Computed values

compound, system, theory, remark, partial charge of the reacting Mo atom at the transition state from Bader analysis [e], partial charge of the reacting C atom at the transition state from Bader analysis [e]
"AlN(0001), with NH2 on three in four of the top Al atoms and NH3 on the rest, carrying the product of Mo(CO)6 → Mo(CO)5* + CO", "reaction Mo(CO)5* + H2 → Mo(CO)4(H2)* + CO, slab cell with a surface area of 1.00 nm²", r2SCAN+rVV10, the polar slab has an unscreened field; the saddle may be that of another motion, 1.35, 1.19